Calculated properties

According to DFT (r2SCAN), V3SnC2 [P63/mmc] has a 11 component of the elastic stiffness tensor in Voigt notation of 338 GPa, a 12 component of the elastic stiffness tensor in Voigt notation of 121 GPa, a 13 component of the elastic stiffness tensor in Voigt notation of 113 GPa, a 33 component of the elastic stiffness tensor in Voigt notation of 341 GPa and a 44 component of the elastic stiffness tensor in Voigt notation of 89.4 GPa.
According to r2SCAN+rVV10, Fr2SeBr4Cl2 [I4/mmm] has a number of electrons in occupied 4p states per Se atom of 3.1, a number of electrons in occupied 4p states per Br atom of 5.4, an occupied Br 4p band centre relative to the VBM of -1.19 eV, a number of electrons in occupied 3p states per Cl atom of 5.4 and an occupied Cl 3p band centre relative to the VBM of -1.77 eV.
At the DFT (r2SCAN) level, MoGaB [Cmcm] shows a nearest-neighbour spacing d(B–B) of 1.81 Å, a first-neighbor distance r(Ga–B) of 2.32 Å and a first-neighbor distance r(Mo–B) of 2.33 Å.
At the r2SCAN+U level, Be2FeF6 [C2/c] shows a depth of the other spin channel's band edge below the valence band maximum of 1.95 eV and an E_CBM(opposite spin) − E_CBM of 0.73 eV.